Calculated properties

| Compound | Symmetry | System | Theory | Remark | Result |
|---|---|---|---|---|---|
| defect-free O site near the all-amorphous interface of HfO2 on InGaZn4O7 | - | 1.8 Å into the amorphous HfO2 from interface 1, total charge +1, reaction: O-H → H on another O, sought towards the channel's middle | HSE06 | one path at one site in one model; not checked against measurements | activation barrier in the forward direction 0.34 eV; reverse reaction barrier 0.37 eV; energy change of the reaction (products minus reactants) -0.03 eV |
| the reaction Ni(acac)2* → Ni(acac)* + acac* on Ni/Si-terminated NiSi(111) | - | acac: acetylacetonate | harmonic transition-state theory on r2SCAN+rVV10//rev-vdW-DF2 | the same calculation in rev-vdW-DF2 missed its lab check on barriers; an adsorbed state has a lower form, perhaps behind a barrier; DFT didn't follow the whole path | log10 k_fwd (s⁻¹) at 200 °C 13.0; log10 k_fwd (s⁻¹) at 300 °C 13.1; log10 k_fwd (s⁻¹) at 400 °C 13.1 |
| fcc Cu Σ33(441)/[1-10] symmetric tilt boundary | - | - | r2SCAN | not checked against measurements; a lower structure may exist; may depend on the cell's size | work of separation (W_sep) 2.84 J/m² |
| alpha-quartz SiO2 | P3221 | P on O's site, net spin 1 μB at charge +4 and 0 μB at charge +3, in a metastable form at charge +4 | DD-r2SCAN | it has rearranged away from the named sites; one charge is never the lowest (negative U); an unsure charge correction; one vibration describes it poorly; such values missed their lab check | Huang–Rhys factor on the q = +4 potential energy surface, starting from the q = +3 structure 51; energy of the effective phonon mode at charge +4, 1D configuration coordinate for the +4/+3 transition 45 meV; Huang–Rhys factor on the q = +3 potential energy surface, starting from the q = +4 structure 77; energy of the effective phonon mode at charge +3, 1D configuration coordinate for the +4/+3 transition 33 meV; luminescence band width at 0 K for capture of an electron by the defect with charge +4 0.48 eV |
| p(2×1)-O/Mo(110) (0.5 ML, threefold hollow) | - | surface Mo atom (bonded to H, O and 10 Mo, and to Br of the adsorbate; 1.1 Å below the adsorbate-free surface's top heavy atom) beside reacted HBr (split into Br (on Mo) and H (on Mo)), surface concentration Γ = 0.89 nm⁻² | r2SCAN ΔSCF on r2SCAN+rVV10 geometries | other products may be lower | binding energy E_b of the molybdenum 3d5/2 level with respect to the Fermi energy after calibration to one experimental line 228.25 eV; E_B(Mo 3d5/2) − E_B(substrate Mo 3d5/2) 0.36 eV; initial-state contribution to the Mo 3d5/2 core-level shift relative to the substrate peak 0.51 eV; final-state term of ΔE_B(Mo 3d5/2) relative to the substrate peak -0.15 eV |
| alpha-Al2O3 | R-3c, #167 | niobium on the aluminum site (NbAl), lowest-energy structure taken separately for each charge | HSE06 | not checked against measurements | formation energy relative to the unstrained crystal at -1.5% hydrostatic volume strain, charge +2, Fermi energy at the valence band edge 231 meV; formation energy relative to the unstrained crystal at +1.5% hydrostatic volume strain, charge +2, Fermi energy at the valence band edge -224 meV; formation enthalpy change of the defect in charge state +2 with -2% equibiaxial strain in the (001) plane, Fermi energy at the valence-band edge 613 meV; formation enthalpy change of the defect in charge state +2 with +2% equibiaxial strain in the (001) plane, Fermi energy at the valence-band edge -152 meV; formation energy at -1% strain under [100] uniaxial stress relative to the unstrained crystal, charge state +2, energetically most favourable orientation, Fermi level at the valence band maximum 106 meV; formation energy at +1% strain under [100] uniaxial stress relative to the unstrained crystal, charge state +2, energetically most favourable orientation, Fermi level at the valence band maximum -28 meV |
| bare C54-TiSi2(001) | - | C atom (bonded to H and 2 C; 3.3 Å above the adsorbate-free surface's top heavy atom) of intact adsorbed pyridine, coverage 0.64 per nm² | PBEsol ΔSCF on r2SCAN+rVV10 geometries | its lab check passed, but had no case like this; the thin slab distorts; the surface is metastable, as it has a lower form | binding energy E_b of the carbon 1s level with respect to the Fermi energy after calibration to one experimental line 284.36 eV |
| hydrogen-covered silicon (001)-2×1 surface containing nonrebonded SB steps | - | reaction Si2H6(g) + H* → SiH3* + SiH4(g) (exchange with a surface group; the molecule's Si atom gives one of its own H atoms to the leaving group, and takes the surface's) at a surface Si atom at a step's edge, 4.73 nm² slab cell | transition-state theory on ωB97M-V//r2SCAN+rVV10 | not checked against measurements | log10 k (s⁻¹) for barrier crossing from the adsorbed state, 800 °C 4.0; log10 k (s⁻¹) for barrier crossing from the adsorbed state, 1000 °C 5.3 |
| 3C-SiC | F-43m | Be on Si's site, charge -2 | r2SCAN | - | Be off-site displacement Δr 0.00 Å |
| dissociation of adsorbed NH2N into adsorbed NHN and H on Ru(10-11) | - | - | rev-vdW-DF2 | - | d(N–H) at the transition state for the bond being cleaved 1.36 Å; magnitude of the TS imaginary frequency with the slab atoms held fixed 1123 cm-1; net Bader charge on the adsorbate in the activated complex -0.68 e; zero-point energy contribution to the forward activation barrier -0.14 eV |
| hydroxylated monoclinic ZrO2(-111) facet bearing 4.5 bridging OH groups per square nanometer | - | dicarbonyl(methylcyclopentadienyl)(nitrosyl)molybdenum adsorbed, lateral cell area: 1.33 nm² | optB88-vdW//r2SCAN+rVV10 | not checked against measurements | molecular ΔE_ads (negative for binding) -1.08 eV |
| D019 MoIr3 | - | r²SCAN geometry | LAK | - | ballistic conductance per unit area across the (0001) plane 0.762 ×10¹⁵ S/m²; ballistic conductance per unit area across the (10-10) plane 0.752 ×10¹⁵ S/m²; ballistic conductance per unit area across the (11-20) plane 0.747 ×10¹⁵ S/m²; ballistic conductance per unit area across the (10-11) plane 0.845 ×10¹⁵ S/m² |
| surface-hydroxylated m-HfO2(-111) (2.3 OH_t and 2.3 OH_br per nm²) | - | surface Hf atom (bonded to 6 O, and to O of the adsorbate; 1.6 Å below the adsorbate-free surface's top heavy atom; one of 3 alike) beside intact adsorbed W(CO)6, surface concentration Γ = 0.76 nm⁻² | HSE06 ΔSCF on r2SCAN+rVV10 geometries | its lab check passed, but had no case like this; a bond of the surface opens; less sure for a transition metal in a compound | E_B(Hf 4f7/2) − E_B(substrate Hf 4f7/2) 0.11 eV |
| a-InGaZnO4 obtained at a quenching rate of 3 K ps⁻¹ | - | Ga atom (bonded to 4 O; 3.28 Å from the defect) at interstitial H (charge -1; as H on metal; nearest metals Ga at 1.6 Å, Zn at 2.0 Å, Zn at 2.4 Å, Ga at 3.1 Å and Zn at 3.1 Å) | r2SCAN | not checked against measurements; a learned potential made the glass; usually not the lowest form at this charge; without the cell's charged background, about 0.2 eV higher per unit of positive charge; with the core hole its sign may differ | initial-state Ga 1s core-level binding energy shift relative to the Ga average in the defect-free film -0.22 eV; change in the atom's initial-state Ga 1s binding energy on introducing the defect -0.19 eV |
| intermediate in the aqueous cleavage of the Si-O bond of SiH2(SiH3)-OH (a cluster model of silicon) by F⁻ | - | 3 further explicit waters, etchant at 1 mol/L, associative path; at this point: adduct | ωB97M-V/SMD//B3LYP-D4 | - | Si-O WBO (bond to leaving group) 0.52; partial charge on the central Si from IAO population analysis 0.92 e; leaving-oxygen IAO charge -0.92 e; Wiberg bond order of the new Si–F bond 0.35 |
| reaction H2O* + I* → HI* + OH* on Al-terminated γ-TiAl(110) | - | - | RPBE//rev-vdW-DF2 | a lower minimum lies just before the saddle | E_act vs. separately adsorbed reactants 0.72 eV |
| Sr (single atom) / free-standing 1L h-BN with divacancy | - | landing site, 70 atoms in the sheet supercell | r2SCAN+rVV10 | - | highest occupied molecular orbital (HOMO) energy with respect to the vacuum on the atom's side of the sheet -4.14 eV; bottom empty electronic level, measured from the vacuum level on the side where the atom sits -1.59 eV |
| amorphous multicomponent oxide with In, Ga and Zn cations in a mole ratio of 2:1:3 | - | O atom (bonded to 1 In, 1 Ga and 1 Zn at 1.83 to 2.05 Å), defect-free quenched configuration #2 | LAK on r2SCAN geometries | such values missed their lab check; a learned potential made the glass; the sign means little, as η is near 1 | ¹⁷O QCC (C_Q) 4.07 MHz |
| beta-Si3N4 | - | selenium on the nitrogen site (SeN), 3-coordinate N site, mean N–Si bond length 1.74 Å, spin-only moments 0 μB (charge -1) and 1 μB (charge -2), charge -1 in a higher-lying local minimum | DD-r2SCAN | it has rearranged away from the named sites; one charge is never the lowest (negative U) | (-1/-2) defect level above the top of the valence band 4.86 eV; (-1/-2) defect level below the bottom of the conduction band 2.10 eV |
| formation of the Te(NH2)⁺/Br⁻ ion pair in electron collisions with free TeBr(NH2) molecules | - | - | ωB97M-V//ωB97X-D3(BJ) | not checked against measurements; a ground state's spin is unsure | thermodynamic energy threshold E_thr at 0 K 7.11 eV |
| t-phase (P42/nmc) Hf0.5Zr0.5O2 with La and Ce dopants on 6.25% and 3.12% of the cation sites and compensating vacancies on 1.56% of the O sublattice | - | zero pressure, one Zr15Hf14La2CeO63 SQS | r2SCAN | the same calculation in r2SCAN+rVV10 missed its lab check | mean static dielectric constant at fixed strain 52.8; smallest eigenvalue of the static ε_r tensor at zero strain change 23.2; middle principal static relative permittivity at fixed strain 55.9; maximum principal static dielectric constant, strain-clamped 79.3 |
| the reaction CH3N* → CH2N* + H* on Al-terminated Al3Ta(110) | - | - | RPBE//rev-vdW-DF2 | not checked against measurements | surface reaction energy ΔE, each adsorbate in its own cell 1.14 eV |
| zinc-blende GaP | F-43m | interstitial As | HSE06 | a lower state may be missing; this method missed its lab check | (0/-1) defect level above the top of the valence band 1.35 eV; (0/-1) defect level below the bottom of the conduction band 0.91 eV |
| H2* on H-precovered Rh(111), 7.9 H nm⁻² | - | simulation cell of 1.01 nm² in the surface plane | rev-vdW-DF2 | this method missed its lab check on clean surfaces | energy of adsorption (negative = exothermic) -0.39 eV |
| cubic MgO | Fm-3m, #225 | carbon on the oxygen site (CO), charge state 0, 2 unpaired spins | r2SCAN | - | on-site spring constant k_min of carbon in the most compliant direction 14.0 eV/Å²; on-site force constant of C along the intermediate principal axis 14.0 eV/Å²; C self-force constant along the stiffest principal axis 16.4 eV/Å² |
| P63mc ZnO containing 1.2×10²¹ cm⁻³ of Cd_Zn substitutional defects (2.78% of Zn sites) | - | regularly spaced neutral dopants, constrained to the pristine r2SCAN cell, no SO coupling | TASK on r2SCAN geometries | the same calculation in HSE06 missed its lab check | calculated doping-induced band gap change between the host-like band edges -0.060 eV |
| amorphous multicomponent oxide with In, Ga and Zn cations in a mole ratio of 1:1:4 | - | O atom (bonded to 1 In and 3 Zn; 3.20 Å from the defect) at an O vacancy (charge +2; the missing O was bonded to 4 Zn; nearest metals Zn at 2.0 Å, Zn at 2.1 Å, Zn at 2.2 Å, Zn at 2.8 Å and Zn at 3.3 Å) | HSE06 on r2SCAN geometries | such values missed their lab check; a learned potential made the glass | ¹⁷O QCC (C_Q) 4.09 MHz |
| wurtzite-structure GaN with 33.3% of its cation sites occupied by Sb | - | zero pressure, one Ga32Sb16N48 SQS | LDA | not checked against measurements; functionals disagree widely | thickness-extensional coupling factor squared, k_t² 1.1 % |
| hexagonal MoC | P-6m2, #187 | neutral molybdenum monovacancy (VMo), μ_Mo taken from the elemental phase | PBEsol on rescaled r2SCAN geometries | not checked against measurements | energy of formation 6.24 eV |
| gaseous InMe(OSiMe3) | - | name: methyl(trimethylsiloxo)indium | ωB97M-V//ωB97X-D3(BJ) | - | In 5s contribution to the orbital from which the electron is removed in vertical ionisation 33 %; In 5p contribution to the orbital from which the electron is removed in vertical ionisation 25 %; C 2p contribution to the orbital from which the electron is removed in vertical ionisation 19 %; O 2p contribution to the orbital from which the electron is removed in vertical ionisation 11 %; hole-orbital weight outside the occupied free-atom shells (vertical ionization) 7 %; √⟨r²⟩ of the orbital emptied upon vertical ionization 2.0 Å |
| perovskite CaTiO3 with 2 Zr for Ti in 8 formula units | - | one quasi-random cell, stress-free, space group P21 | r2SCAN+rVV10 | not checked against measurements; functionals give different space groups | largest O displacement magnitude u_max from ideal positions 0.67 Å |
| cubic InSb | F-43m, #216 | Si_In at the ISF on the (111) plane, q = +1 | r2SCAN (VASP) | not checked against measurements; the reference site may not be converged; uncertain by about 0.005 eV from the potential step across the fault | dopant segregation energy at the site closest to the fault plane, taken from the side of the polar fault with the lower dopant energy, negative values meaning segregation is favored 0.010 eV; dopant segregation energy at the most favorable site near the fault, taken from the side of the polar fault with the lower dopant energy, negative values meaning segregation is favored 0.000 eV |